First-principles data

- low-density amorphous InGaZnO<sub>4</sub> (5.24 g/cm³), O atom (bonded to 1 In, 1 Ga and 1 Zn; to 2 In, 1 Ga and 1 Zn without the defect; 2.82 Å from the defect) at an O vacancy holding two H (charge 0; as two H on metals; the missing O was bonded to 2 In and 1 Ga; nearest metals Ga at 1.8 Å, In at 2.3 Å, In at 2.4 Å, Ga at 3.2 Å and Ga at 3.4 Å): HSE06 on r2SCAN geometries (remark: such values missed their lab check; a learned potential made the glass) ¹⁷O quadrupolar coupling constant C_Q -3.27 MHz